Task: estimate the r2SCAN+D3(BJ) result for phosphorus(III) bromide (PBr3) in P63, hexagonal.
Answer: formation energy -0.60 eV atom⁻¹

Q: What does GGA-PBEsol give for a sheet of SSeW?
A: The minimum optical phonon frequency ω_min at the Γ point (imaginary modes negative) is 202.4 1/cm.